Simulation summary

According to revPBE, the (110) BC8 Ge surface (7.4 Å film with H-terminated surfaces) has an ionization potential (IP) of 4.42 eV.

At the LDA level, the (100) surface of Ti3MoN2 in Imm2 (8.2 Å film) shows a N(E) within ~0.2 eV of E_F of 0.756 states/eV per atom.